| Crystal | System | Theory | Remark | Harmonic frequency [cm-1] |
|---|---|---|---|---|
| α-cristobalite SiO2(101) with 4.9 single silanols per nm² | band of the bend of OH bonded to Si (the 3rd highest in wavenumber of 6 such; one mode per cell) at the reacting site before the step Si-O-H* + HfCl4 → Si-O-HfCl3* + HCl (earlier: SiCl4 binds at O-H and loses Cl as HCl, then H2O replaces the grafted group's Cl with OH, releasing HCl (three times)), 1.6 nm² cell | rev-vdW-DF2 | such values missed their lab check in r2SCAN+rVV10 | 1020 |